Simulation summary

trinickel silicide (Ni3Si) in Pm-3m, L1₂ structure, shear on (111) along [11-2], all other stresses relaxed by RPBE (remark: not checked against measurements; in r2SCAN an instability sets in before the peak) → shear strain (engineering) at peak stress 15.9 %
niobium trialuminide (NbAl3) in I4/mmm, D022 structure, shear on the (110) plane in the [1-10] direction, remaining stresses relaxed to zero by PBEsol (remark: not checked against measurements; in r2SCAN an instability sets in before the peak) → shear strain (engineering) at peak stress 19 %
scandium trialuminide (Al3Sc) in Pm-3m, L1₂ structure, shear on (110) along [001], all other stresses relaxed by r2SCAN (remark: not checked against measurements; in r2SCAN an instability sets in before the peak) → shear strain (engineering) at peak stress 35 %
SnAg3 in Pmmn, D0a, b < c < a, (001)[010] shear, other stress components relaxed by RPBE (remark: not checked against measurements) → shear strain (engineering) at peak stress 11.5 %
Mo5Si3 in I4/mcm, W5Si3-type structure, in shear on (110) along [001], other stresses relaxed by r2SCAN (remark: not checked against measurements) → shear strain (engineering) at peak stress 26.3 %
cadmium(II) telluride (CdTe) in F-43m, pure shear stress on the (001) plane in the [110] direction by r2SCAN (remark: not checked against measurements) → shear strain (engineering) at peak stress 33.7 %
nickel (Ni) in Fm-3m, pure shear stress on the (001) plane in the [110] direction by RPBE (remark: not checked against measurements; in PBEsol an instability sets in before the peak) → shear strain (engineering) at peak stress 22.9 %
ruthenium monosilicide (RuSi) in Pm-3m, pure shear stress on the (110) plane in the [1-11] direction by RPBE (remark: not checked against measurements; in r2SCAN an instability sets in before the peak) → shear strain (engineering) at peak stress 21 %
Ru in Fm-3m, in shear on (111) along [1-10], other stresses relaxed by r2SCAN (remark: not checked against measurements; in r2SCAN an instability sets in before the peak) → shear strain (engineering) at peak stress 21 %
trimolybdenum silicide (Mo3Si) in Pm-3n, Cr3Si-type, (001)[110] shear, other stress components relaxed by PBEsol (remark: not checked against measurements) → shear strain (engineering) at peak stress 28 %
Fe in Im-3m, in shear on (110) along [001], other stresses relaxed by r2SCAN (remark: not checked against measurements; functionals differ widely for this metal; in PBEsol an instability sets in before the peak) → shear strain (engineering) at peak stress 22.7 %